Formula & System & Theory & Remark & net number of Rh atoms deposited per unit area per cycle at 100 °C [atoms/nm²] & net number of Rh atoms deposited per unit area per cycle at 200 °C [atoms/nm²] & net number of Rh atoms deposited per unit area per cycle at 300 °C [atoms/nm²] \\
\hline
rhodium thermal ALD on Rh(111), metal precursor dicarbonyl(cyclopentadienyl)rhodium(I), co-reactant N$_2$H$_4$ & doses: 10 Pa for 2 s then 100 Pa for 10 s, with 5 s purges & a mean-field microkinetic model on optB88-vdW//rev-vdW-DF2 (worse than guessing on published processes) & this model missed its lab check; the model has no sink for the precursor's carbon, so any that stays limits growth; no growth of Rh, with solid C favoured; that may be false, as this functional puts deposition too far uphill & 0.0076 & 0.00 & 0.00 \\